DFT results

HSE06 gives monoclinic MgSnSi2O7 in C2 (using the MgTiSi2O7 cell parameters) an onset of the high-absorption region (α ≥ 10/μm) of 7.206 eV, a R(589 nm) of 6.188 %, a refractive index at 589 nm of 1.662, an extinction coefficient at 589 nm of 0.000, a refractive index at 193 nm of 1.884 and an extinction coefficient at 193 nm of 0.040.

r²SCAN+D3(BJ) predicts that monoclinic sulphur trioxide in P2_1/c has an onset of the high-absorption region (α ≥ 10/μm) of 7.177 eV, a R(589 nm) of 6.659 %, a refractive index at 589 nm of 1.696, an extinction coefficient at 589 nm of 0.000, a refractive index at 193 nm of 2.011 and an extinction coefficient at 193 nm of 0.001.

HSE06 predicts that Rb4Te3Se in Pm (on the lattice of Cs4Te3Se) has an onset of the high-absorption region (α ≥ 10/μm) of 2.284 eV, a R(589 nm) of 19.22 %, a refractive index at 589 nm of 2.557, an extinction coefficient at 589 nm of 0.092, a refractive index at 193 nm of 1.701 and an extinction coefficient at 193 nm of 1.521.

r2SCAN gives rhombohedral Mg2InSbO6 in R3 (uniaxial strain ε = -2% along [0001]) an onset of the high-absorption region (α ≥ 10/μm) of 4.197 eV, a R(589 nm) of 10.28 %, a refractive index at 589 nm of 1.944, an extinction coefficient at 589 nm of 0.000, a refractive index at 193 nm of 2.093 and an extinction coefficient at 193 nm of 0.446.

r²SCAN+D3(BJ) predicts that WSI4 in P-1 has an onset of the high-absorption region (α ≥ 10/μm) of 1.023 eV, a R(589 nm) of 32.49 %, a refractive index at 589 nm of 2.928, an extinction coefficient at 589 nm of 1.385, a refractive index at 193 nm of 1.599 and an extinction coefficient at 193 nm of 0.975.

HSE06 gives monoclinic BaGe3Te4 in Pm an onset of the high-absorption region (α ≥ 10/μm) of 1.437 eV, a R(589 nm) of 40.62 %, a refractive index at 589 nm of 4.005, an extinction coefficient at 589 nm of 1.389, a refractive index at 193 nm of 1.310 and an extinction coefficient at 193 nm of 2.060.

r2SCAN predicts that orthorhombic Ca4TeSF4 in Cmmm (uniaxially strained by +2.4% along [010], zero transverse strain) has an onset of the high-absorption region (α ≥ 10/μm) of 3.616 eV, a R(589 nm) of 13.70 %, a refractive index at 589 nm of 2.175, an extinction coefficient at 589 nm of 0.000, a refractive index at 193 nm of 1.679 and an extinction coefficient at 193 nm of 1.813.

SCAN+rVV10 gives MgAl2SnO6 in P-3m1 an onset of the high-absorption region (α ≥ 10/μm) of 5.323 eV, a R(589 nm) of 8.797 %, a refractive index at 589 nm of 1.836, an extinction coefficient at 589 nm of 0.097, a refractive index at 193 nm of 1.978 and an extinction coefficient at 193 nm of 0.308.

PBEsol predicts that tetragonal Hg2GeTe4 in I-42m has an onset of the high-absorption region (α ≥ 10/μm) of 1.244 eV, a R(589 nm) of 36.73 %, a refractive index at 589 nm of 3.746, an extinction coefficient at 589 nm of 1.077, a refractive index at 193 nm of 1.537 and an extinction coefficient at 193 nm of 1.995.

r2SCAN predicts that Lu2Pb2O7 in Fd-3m has an onset of the high-absorption region (α ≥ 10/μm) of 2.899 eV, a R(589 nm) of 19.05 %, a refractive index at 589 nm of 2.539, an extinction coefficient at 589 nm of 0.150, a refractive index at 193 nm of 2.062 and an extinction coefficient at 193 nm of 0.597.

MGGAC predicts that orthorhombic SnSiO3 in Cmcm has an onset of the high-absorption region (α ≥ 10/μm) of 0.850 eV, a R(589 nm) of 6.209 %, a refractive index at 589 nm of 1.214, an extinction coefficient at 589 nm of 0.525, a refractive index at 193 nm of 1.954 and an extinction coefficient at 193 nm of 0.910.

Measurements on AgAlS2 (chalcopyrite, I-42d) find a refractive index of 2.3. r2SCAN predicts that rhombohedral silver aluminium sulfide in R3m has an onset of the high-absorption region (α ≥ 10/μm) of 3.203 eV, a R(589 nm) of 23.21 %, a refractive index at 589 nm of 2.860, an extinction coefficient at 589 nm of 0.002, a refractive index at 193 nm of 2.817 and an extinction coefficient at 193 nm of 1.854.

r2SCAN gives cubic Ti4Rh4Sb3As in P-43m an onset of the high-absorption region (α ≥ 10/μm) of 1.917 eV, a R(589 nm) of 57.70 %, a refractive index at 589 nm of 6.758, an extinction coefficient at 589 nm of 1.927, a refractive index at 193 nm of 1.576 and an extinction coefficient at 193 nm of 2.342.

In the lab, Kr (solid, Fm-3m) at ambient pressure shows a refractive index of 1.346 (at 546.1 nm, solid at the triple point). BEEF-vdW gives cubic krypton in Fm-3m (pressurized to 6 GPa) an onset of the high-absorption region (α ≥ 10/μm) of 8.786 eV, a R(589 nm) of 5.449 %, a refractive index at 589 nm of 1.609, an extinction coefficient at 589 nm of 0.000, a refractive index at 193 nm of 1.765 and an extinction coefficient at 193 nm of 0.000.

HSE06 predicts that Cu2CdSiSe4 in Pmn21 has an onset of the high-absorption region (α ≥ 10/μm) of 3.046 eV, a R(589 nm) of 24.95 %, a refractive index at 589 nm of 2.985, an extinction coefficient at 589 nm of 0.170, a refractive index at 193 nm of 2.370 and an extinction coefficient at 193 nm of 1.702.

evGW@r²SCAN gives orthorhombic Mg4SSe2Te in Aem2 an onset of the high-absorption region (α ≥ 10/μm) of 5.400 eV, a R(589 nm) of 12.31 %, a refractive index at 589 nm of 2.081, an extinction coefficient at 589 nm of 0.000, a refractive index at 193 nm of 3.127 and an extinction coefficient at 193 nm of 1.120.